Calculated properties

r²SCAN gives RaTeO3 [P21/m] an energy separation ΔE to the next valence band of 0.00 eV.
r²SCAN gives NaTaS3 [C2/c] an energy separation ΔE to the next valence band of 0.00 eV.
r²SCAN predicts that Cs2Hg(NO3)2 [C2/m] has an energy separation ΔE to the next valence band of 0.22 eV.
r²SCAN gives ordered Cd0.5Zn0.5S [Pmn21] an energy separation ΔE to the next valence band of 0.06 eV.
r²SCAN gives Na4TiS4 [P-421c] an energy separation ΔE to the next valence band of 0.00 eV.
r²SCAN gives Cs2LiAg3F12 [R-3] an energy separation ΔE to the next valence band of 0.05 eV.
r²SCAN predicts that SrTi2O5 [Cmcm] has an energy separation ΔE to the next valence band of 0.41 eV.
r2SCAN+rVV10 gives C15H16O2S [P-1] an energy separation ΔE to the next valence band of 0.22 eV.
r²SCAN predicts that RbMoO2(AsO4) [Fddd] has an energy separation ΔE to the next valence band of 0.00 eV.
r²SCAN gives YAc3P2N6 [P-3m1] an energy separation ΔE to the next valence band of 0.39 eV.
r2SCAN+rVV10 predicts that C6H8CdI2N4 [C2/c] has an energy separation ΔE to the next valence band of 0.00 eV.
r²SCAN predicts that TlO(OH) [Pmn21] has an energy separation ΔE to the next valence band of 0.00 eV.
r2SCAN+rVV10 gives CuAsCl [R-3m] an energy separation ΔE to the next valence band of 0.14 eV.
r2SCAN+rVV10 predicts that Tl6MgCl8 [Fm-3m] has an energy separation ΔE to the next valence band of 0.00 eV.
r²SCAN gives Ba3HfSn2O9 [P-3m1] an energy separation ΔE to the next valence band of 0.00 eV.
r2SCAN+rVV10 predicts that LuHCl2 [P63/mmc] has an energy separation ΔE to the next valence band of 0.35 eV.
r2SCAN+rVV10 gives RbTlCl2 [P4/mmm] an energy separation ΔE to the next valence band of 1.06 eV.
r²SCAN predicts that K3Pr2AcO6 [C2/m] has an energy separation ΔE to the next valence band of 0.03 eV.
r2SCAN+rVV10 predicts that CsLiZn2Cl6 [C2/c] has an energy separation ΔE to the next valence band of 0.01 eV.
r2SCAN+rVV10 gives KNaTl2Cl8 [I-4] an energy separation ΔE to the next valence band of 0.00 eV.
r²SCAN gives K4GeO3(NH2)2 [P21/c] an energy separation ΔE to the next valence band of 0.00 eV.
r²SCAN predicts that Nb2RhIrSn2 [Pm] has an energy separation ΔE to the next valence band of 0.01 eV.
r2SCAN+rVV10 predicts that BaAu2Se2 [I41/amd] has an energy separation ΔE to the next valence band of 0.00 eV.
r²SCAN predicts that CsRbK2Sb2O5 [Cm] has an energy separation ΔE to the next valence band of 0.33 eV.
r2SCAN+rVV10 predicts that CsPbTbCl6 [P312] has an energy separation ΔE to the next valence band of 0.77 eV.
r2SCAN+rVV10 predicts that C13H9CdNO4 [C2/c] has an energy separation ΔE to the next valence band of 0.00 eV.
r2SCAN+rVV10 predicts that hexagonal K3Bi [P63/mmc] has an energy separation ΔE to the next valence band of 0.00 eV.
r²SCAN gives Sr4Th3ZrN8 [R-3m] an energy separation ΔE to the next valence band of 0.00 eV.
r2SCAN+rVV10 gives Tl3HoI6 [C2] an energy separation ΔE to the next valence band of 0.35 eV.
r²SCAN predicts that Li2SiOS2 [Cmc21] has an energy separation ΔE to the next valence band of 0.44 eV.
r2SCAN+rVV10 gives Sn(SCN)F [Pnma] an energy separation ΔE to the next valence band of 0.00 eV.
r2SCAN+rVV10 gives FrMgSb [P4/nmm] an energy separation ΔE to the next valence band of 0.00 eV.